Calculated properties

We ran r²SCAN on the Σ9 (221)[1-10] symmetric tilt grain boundary in fcc Al (pulled along its normal at 0 K with the lateral lattice held, 80-site bicrystal 5.6 Å across at its narrowest with boundaries 14 Å apart, 450 eV cutoff) (remark: not checked against measurements; usually a few % past an instability) and found that its ideal tensile strength (maximum normal stress) is 9.4 GPa.

We ran CCSD(T)//ωB97X-D3(BJ) on the gas-phase dissociative ionization e⁻ + Ni(MeCp)H → Ni(MeCp)⁺ + H + 2 e⁻ (remark: not checked against measurements; a ground state's spin is unsure) and found that its thermodynamic threshold energy at 0 K is 9.55 eV.

When ruthenium at an interstitial site in Zn7MgSe8 (space group F-43m, no. 216) (chemically ordered alloy) is calculated with r²SCAN with HSE06 band edges (remark: a lower state may be missing; less sure for a partly filled d or f shell; the host's gap may be too narrow), the (2+/+) level relative to the valence band maximum is 0.98 eV, the (2+/+) level's depth below the conduction band minimum is 1.51 eV, the (+/0) level relative to the valence band maximum is 1.62 eV and the (+/0) level's depth below the conduction band minimum is 0.88 eV.

When a Zn atom (bonded to 4 O; 3.79 Å from the defect) at an O vacancy holding two H (charge 0; as two H on metals; the missing O was bonded to 1 In, 1 Ga and 2 Zn; nearest metals Zn at 1.9 Å, Zn at 2.0 Å, In at 2.2 Å, Ga at 2.3 Å and Ga at 3.6 Å) in amorphous In-Ga-Zn-O (In:Ga:Zn = 1:4:1) is calculated with LAK on r²SCAN geometries (remark: such values missed their lab check; a learned potential made the glass; includes a lasting rearrangement of the glass), the ⁶⁷Zn quadrupolar coupling constant C_Q is 15.3 MHz.